1. CsKH2I4 in I422: SOGGA11-X computed lowest direct bandgap 6.002 eV
2. Al5 Mo1 Nb1 Pt1 in Pmm2: LDA (remark: doubtful: it includes the strain energy of another functional's geometry) enthalpy of formation -0.48 eV per atom